{"formula": "gaseous Au(PH3)", "case": "name: (phosphine)gold", "xc": "B2GP-PLYP-D3(BJ)//ωB97X-D3(BJ)", "remark": "not checked against measurements", "vertical ionisation energy (VIE) [eV]": 6.68, "adiabatic ionization potential [eV]": 6.51, "vertical electron affinity [eV]": 0.78, "electron affinity (adiabatic) [eV]": 1.49, "VDE of the anion [eV]": 2.23}
{"formula": "gaseous W(OH)3", "case": "name: trihydroxotungsten", "xc": "PBE0-D3(BJ)//ωB97X-D3(BJ)", "remark": "not checked against measurements; a ground state's spin is unsure", "vertical ionisation energy (VIE) [eV]": 7.70, "adiabatic ionization potential [eV]": 6.46, "vertical electron affinity [eV]": 0.59, "electron affinity (adiabatic) [eV]": 0.75}
{"formula": "gaseous RuOF", "case": "name: fluorooxoruthenium", "xc": "CCSD(T)//ωB97X-D3(BJ)", "remark": "not checked against measurements; a ground state's spin is unsure", "vertical ionisation energy (VIE) [eV]": 9.12, "adiabatic ionization potential [eV]": 9.13, "vertical electron affinity [eV]": 2.02, "electron affinity (adiabatic) [eV]": 1.89}
{"formula": "gaseous PdI2", "case": "name: palladium diiodide", "xc": "r2SCAN-D4//ωB97X-D3(BJ)", "remark": "not checked against measurements", "vertical ionisation energy (VIE) [eV]": 8.49, "adiabatic ionization energy (AIE) including structural rearrangement of the cation [eV]": 8.71, "electron affinity (adiabatic) [eV]": 3.69}
{"formula": "gaseous Ni(acac)", "case": "name: (acetylacetonato)nickel", "xc": "PBE0-D3(BJ)//ωB97X-D3(BJ)", "remark": "not checked against measurements", "vertical ionisation energy (VIE) [eV]": 7.25, "adiabatic ionization potential [eV]": 7.14, "vertical electron affinity [eV]": 0.25, "electron affinity (adiabatic) [eV]": 0.36, "VDE of the anion [eV]": 0.63}
{"formula": "gaseous GeCl(OMe)", "case": "name: chloro(methoxo)germanium", "xc": "r2SCAN-D4//ωB97X-D3(BJ)", "remark": "not checked against measurements", "vertical ionisation energy (VIE) [eV]": 10.09, "adiabatic ionization potential [eV]": 9.46, "vertical electron affinity [eV]": 0.53, "electron affinity (adiabatic) [eV]": 0.88, "VDE of the anion [eV]": 1.30}
{"formula": "gaseous NbCl3", "case": "name: niobium trichloride", "xc": "PBE0-D3(BJ)//ωB97X-D3(BJ)", "remark": "not checked against measurements", "vertical ionisation energy (VIE) [eV]": 8.25, "adiabatic ionization potential [eV]": 8.01, "vertical electron affinity [eV]": 1.84, "electron affinity (adiabatic) [eV]": 2.11, "VDE of the anion [eV]": 2.44}
{"formula": "gaseous FeCl3", "case": "name: iron trichloride", "xc": "CCSD(T)//ωB97X-D3(BJ)", "remark": "not checked against measurements", "vertical ionisation energy (VIE) [eV]": 11.56, "vertical electron affinity [eV]": 3.83, "electron affinity (adiabatic) [eV]": 4.02, "VDE of the anion [eV]": 4.34}
{"formula": "gaseous cyclohexene", "xc": "B2GP-PLYP-D3(BJ)//ωB97X-D3(BJ)", "vertical ionisation energy (VIE) [eV]": 9.07, "adiabatic ionization potential [eV]": 8.72}
{"formula": "gaseous ZnCl2(OH2)", "case": "name: aquadichlorozinc", "xc": "PBE0-D3(BJ)//ωB97X-D3(BJ)", "remark": "not checked against measurements", "vertical ionisation energy (VIE) [eV]": 10.56, "adiabatic ionization potential [eV]": 10.22, "vertical electron affinity [eV]": 0.25, "adiabatic electron affinity (AEA) with the anion as a loose complex of fragments [eV]": 1.09, "vertical photodetachment energy of the anion (loosely associated fragments) [eV]": 2.86}
{"formula": "gaseous P(OMe)3", "case": "name: trimethoxyphosphine", "xc": "r2SCAN-D4//ωB97X-D3(BJ)", "remark": "not checked against measurements", "vertical ionisation energy (VIE) [eV]": 8.81, "adiabatic ionization potential [eV]": 7.82}
{"formula": "gaseous SnClI3", "case": "name: chlorotriiodotin", "xc": "r2SCAN-D4//ωB97X-D3(BJ)", "remark": "not checked against measurements", "vertical ionisation energy (VIE) [eV]": 9.19, "adiabatic ionization potential [eV]": 9.22, "electron affinity (adiabatic) [eV]": 2.92}
{"formula": "gaseous CF3CHO", "case": "name: trifluoroacetaldehyde", "xc": "r2SCAN-D4//ωB97X-D3(BJ)", "remark": "this method's mean absolute error is over its lab check's limit", "vertical ionisation energy (VIE) [eV]": 11.16, "electron affinity (adiabatic) [eV]": 0.69}
{"formula": "gaseous SiOF2", "case": "name: difluorooxosilicon", "xc": "PBE0-D3(BJ)//ωB97X-D3(BJ)", "vertical ionisation energy (VIE) [eV]": 12.08, "adiabatic ionization potential [eV]": 11.48}
{"formula": "gaseous SeH(iPr)", "case": "name: hydrido(isopropyl)selenium", "xc": "CCSD(T)//ωB97X-D3(BJ)", "vertical ionisation energy (VIE) [eV]": 8.77}
{"formula": "gaseous TeH(SiMe3)", "case": "name: hydrido(trimethylsilyl)tellurium", "xc": "B2GP-PLYP-D3(BJ)//ωB97X-D3(BJ)", "remark": "not checked against measurements", "vertical ionisation energy (VIE) [eV]": 8.13, "adiabatic ionization potential [eV]": 7.89}
{"formula": "gaseous MoClBr3", "case": "name: tribromochloromolybdenum", "xc": "PBE0-D3(BJ)//ωB97X-D3(BJ)", "remark": "not checked against measurements", "vertical ionisation energy (VIE) [eV]": 8.59, "adiabatic ionization potential [eV]": 8.49, "vertical electron affinity [eV]": 2.10, "electron affinity (adiabatic) [eV]": 2.78, "VDE of the anion [eV]": 3.40}
{"formula": "gaseous Al(OH2)", "case": "name: aquaaluminium", "xc": "r2SCAN-D4//ωB97X-D3(BJ)", "remark": "not checked against measurements; a structure keeps a stray imaginary mode; the neutral has a lower form", "vertical ionisation energy (VIE) [eV]": 5.28, "adiabatic ionization potential [eV]": 5.25, "AEA (anion rearranges) [eV]": 2.84}
{"formula": "gaseous Al(SiMe3)Cl", "case": "name: chloro(trimethylsilyl)aluminium", "xc": "ωB97M-V//ωB97X-D3(BJ)", "remark": "not checked against measurements", "vertical ionisation energy (VIE) [eV]": 6.82, "vertical electron affinity [eV]": 1.10, "electron affinity (adiabatic) [eV]": 1.60, "VDE of the anion [eV]": 1.90}
{"formula": "gaseous SnH2(OH)", "case": "name: dihydrido(hydroxo)tin", "xc": "PBE0-D3(BJ)//ωB97X-D3(BJ)", "remark": "not checked against measurements", "vertical ionisation energy (VIE) [eV]": 8.39, "adiabatic ionization potential [eV]": 7.49, "vertical electron affinity [eV]": 1.33, "electron affinity (adiabatic) [eV]": 2.00, "VDE of the anion [eV]": 2.59}
{"formula": "gaseous CH2=C=CH2", "case": "name: allene", "xc": "r2SCAN-D4//ωB97X-D3(BJ)", "remark": "this method's mean absolute error is over its lab check's limit", "vertical ionisation energy (VIE) [eV]": 9.97}
{"formula": "gaseous BH2(iPr)", "case": "name: isopropylborane", "xc": "CCSD(T)//ωB97X-D3(BJ)", "vertical ionisation energy (VIE) [eV]": 10.89, "adiabatic ionization potential [eV]": 9.62}
{"formula": "gaseous ZrCpBr2", "case": "name: dibromo(cyclopentadienyl)zirconium", "xc": "B2GP-PLYP-D3(BJ)//ωB97X-D3(BJ)", "remark": "not checked against measurements", "vertical ionisation energy (VIE) [eV]": 6.83, "adiabatic ionization potential [eV]": 6.78, "vertical electron affinity [eV]": 0.77}
{"formula": "gaseous PdO2", "case": "name: palladium dioxide", "xc": "PBE0-D3(BJ)//ωB97X-D3(BJ)", "remark": "not checked against measurements; a ground state's spin is unsure", "vertical ionisation energy (VIE) [eV]": 10.13, "adiabatic ionization potential [eV]": 10.12, "electron affinity (adiabatic) [eV]": 2.89, "VDE of the anion [eV]": 2.90}
{"formula": "gaseous In(OMe)", "case": "name: methoxoindium", "xc": "B2GP-PLYP-D3(BJ)//ωB97X-D3(BJ)", "remark": "not checked against measurements", "vertical ionisation energy (VIE) [eV]": 8.86, "adiabatic ionization potential [eV]": 8.34}
{"formula": "gaseous CHClBr2", "case": "name: dibromochloromethane", "xc": "r2SCAN-D4//ωB97X-D3(BJ)", "remark": "this method's mean absolute error is over its lab check's limit", "vertical ionisation energy (VIE) [eV]": 10.07}
{"formula": "gaseous SiF3", "case": "name: silicon trifluoride", "xc": "r2SCAN-D4//ωB97X-D3(BJ)", "remark": "not checked against measurements", "vertical ionisation energy (VIE) [eV]": 10.72, "vertical electron affinity [eV]": 1.41, "VDE of the anion [eV]": 2.90}
{"formula": "gaseous Zr(tBu)Cl3", "case": "name: (tert-butyl)trichlorozirconium", "xc": "ωB97M-V//ωB97X-D3(BJ)", "remark": "not checked against measurements", "vertical ionisation energy (VIE) [eV]": 8.90, "adiabatic ionization potential [eV]": 8.13, "vertical electron affinity [eV]": 0.68, "electron affinity (adiabatic) [eV]": 1.24, "VDE of the anion [eV]": 1.75}
{"formula": "gaseous BF2(OH)", "case": "name: difluoro(hydroxy)borane", "xc": "PBE0-D3(BJ)//ωB97X-D3(BJ)", "remark": "not checked against measurements", "vertical ionisation energy (VIE) [eV]": 13.72, "adiabatic ionization potential [eV]": 12.78}
{"formula": "gaseous Sn(OH)(acac)", "case": "name: (acetylacetonato)(hydroxo)tin", "xc": "r2SCAN-D4//ωB97X-D3(BJ)", "remark": "not checked against measurements", "vertical ionisation energy (VIE) [eV]": 8.62, "adiabatic ionization potential [eV]": 8.06, "vertical electron affinity [eV]": 0.27, "electron affinity (adiabatic) [eV]": 0.71, "VDE of the anion [eV]": 1.04}
{"formula": "gaseous YCl3(NH3)", "case": "name: amminetrichloroyttrium", "xc": "B2GP-PLYP-D3(BJ)//ωB97X-D3(BJ)", "remark": "not checked against measurements", "vertical ionisation energy (VIE) [eV]": 10.78, "adiabatic ionization potential [eV]": 10.04, "vertical electron affinity [eV]": 0.33, "electron affinity (adiabatic) [eV]": 0.57, "VDE of the anion [eV]": 1.23}
{"formula": "gaseous CrBr3", "case": "name: chromium tribromide", "xc": "PBE0-D3(BJ)//ωB97X-D3(BJ)", "remark": "not checked against measurements", "vertical ionisation energy (VIE) [eV]": 9.80, "vertical electron affinity [eV]": 3.17, "electron affinity (adiabatic) [eV]": 3.77, "VDE of the anion [eV]": 4.22}